Simulation summary

Y4AgInO (space group No. 63) by DFT (r2SCAN) -> mean Bader basin volume V_Bader of Y 18.1 Å3, mean Bader basin volume V_Bader of Ag 39.8 Å3, mean Bader basin volume V_Bader of In 43.4 Å3, mean Bader basin volume V_Bader of O 13.7 Å3
Zr2Mo3Mn (space group R-3m) by DFT (r2SCAN) -> bare plasma frequency ωpl 3.79 eV, root-mean-square Fermi velocity 3.79 ×10⁵ m/s, product of resistivity and mean free path 14.1 ×10⁻¹⁶ Ω m², plasma frequency along the direction where it is lowest 2.33 eV, largest intraband plasma frequency 4.34 eV, ρλ product along the best axis 10.9 ×10⁻¹⁶ Ω m²
Rb2KPbBr6 (space group No. 14) by r²SCAN+rVV10 -> n(Pb 6p) per atom summed over filled states 1.6, n(Br 4p) per atom summed over filled states 5.5, DOS-weighted average of E − E_VBM over occupied Br 4p states -1.52 eV
Zr4Zn3 (space group No. 139) by DFT (r2SCAN) -> Zr 4d PDOS at EF (states/eV/Zr atom) 1.04, Zn 3d PDOS at EF (states/eV/Zn atom) 0.012
rutile ZnF2 (space group No. 136) by r²SCAN shifted to the HSE06 gap -> n∞ 1.50, ε_inf 2.25, real part of the complex refractive index at 589 nm 1.51, birefringence in the long-wavelength limit 0.024, birefringence at a wavelength of 589 nm 0.024, νd 88; vs experiment: refractive index 1.497 (rutile, single crystal)
LaTaNbGe2 (space group I-4m2) by DFT (r2SCAN) -> intensity reflection coefficient at 450 nm 47 %, intensity reflection coefficient at 550 nm 51 %, intensity reflection coefficient at 633 nm 53 %, intensity reflection coefficient at 650 nm 54 %
BaMo2H8 (space group No. 8) by DFT (r2SCAN) -> intensity reflection coefficient at 450 nm 32 %, intensity reflection coefficient at 550 nm 29 %, intensity reflection coefficient at 633 nm 31 %, intensity reflection coefficient at 650 nm 32 %
Nb3PTe3 (space group No. 176) by hybrid DFT (HSE06) -> calculated band-gap energy (incl. SOC) 0.00 eV
Sr2Re6S11 (space group R-3c) by DFT (r2SCAN) -> effective mass of electrons 4.90 m_e
SrPb(OH)2Br2 (space group No. 8) by DFT (r2SCAN) -> n(Pb 6s) per atom summed over filled states 1.9, DOS-weighted average of E − E_VBM over occupied Pb 6s states -5.59 eV, n(Pb 6p) per atom summed over filled states 1.0, DOS-weighted average of E − E_VBM over occupied Pb 6p states -2.46 eV, n(O 2p) per atom summed over filled states 5.1, DOS-weighted average of E − E_VBM over occupied O 2p states -2.85 eV
Cs3LiIrO4 (space group C2/c) by DFT (r2SCAN) -> hole mass mh at 18 degrees from [101] 26 m_e, hole mass mh at 13 degrees from [10−1] 46 m_e
La4InSi3 (space group No. 25) by DFT (r2SCAN) -> modulus of elasticity in shear 38.8 GPa, Young modulus 96.8 GPa, Poisson's ratio 0.25, mass density 5.65 g cm⁻³, bulk modulus (K) 63.6 GPa, elastic anisotropy index Aᵁ 0.43
K2BaCu(NO2)6 (space group No. 69) by r²SCAN+U -> main component Vzz of the EFG tensor at K -0.51 ×10²¹ V/m², EFG asymmetry parameter η at the K site 0.61, K NQCC (absolute value) 0.740 MHz, highest-frequency K NQR line 0.392 MHz, main component Vzz of the EFG tensor at Ba -3.90 ×10²¹ V/m², EFG asymmetry parameter η at the Ba site 0.09
Rb2PaNpTe4 (space group No. 10) by r²SCAN+rVV10 -> electronic density of states at the Fermi level N(EF) 0.27 per eV per atom
HfTaC2 (space group R-3m) by DFT (r2SCAN) -> density of states at the Fermi level with spin-orbit coupling 0.27 per eV per atom, atomization energy per atom with SOC 8.12 eV per atom
La4SiAs2Se (space group P2/m) by r²SCAN+rVV10 -> electronic density of states at the Fermi level N(EF) 0.13 per eV per atom
La2RuPt3As4 (space group No. 115) by DFT (r2SCAN) -> maximum spin moment within an atomic sphere 0.73 Bohr magnetons
antiperovskite Fe3SnC (space group No. 221) by DFT (r2SCAN) -> mean Bader basin volume V_Bader of Fe 10.9 Å3, mean Bader basin volume V_Bader of Sn 18.5 Å3, mean Bader basin volume V_Bader of C 9.4 Å3
LiPbBiF8 (space group No. 82) by DFT (r2SCAN) -> n(Bi 6p) per atom summed over filled states 0.9, DOS-weighted average of E − E_VBM over occupied Bi 6p states -3.79 eV, n(F 2p) per atom summed over filled states 5.6, DOS-weighted average of E − E_VBM over occupied F 2p states -2.35 eV
La3Pd2Ga9 (space group No. 71) by DFT (r2SCAN) -> maximum ρλ over the transport axes 39.1 ×10⁻¹⁶ Ω m²
Sr2TaNb4O9 (space group No. 123) by DFT (r2SCAN) -> density of states at the Fermi level with spin-orbit coupling 0.14 per eV per atom
LiHgPu2O8 (space group No. 65) by DFT (r2SCAN) -> effective mass of electrons 0.60 m_e
Cr2MnC2 (space group No. 63) by DFT (r2SCAN) -> total magnetic moment per atom 0.00 μB per atom
K3LiBe2H8 (space group No. 164) by DFT (r2SCAN) -> energy offset between the first and second valence bands 0.36 eV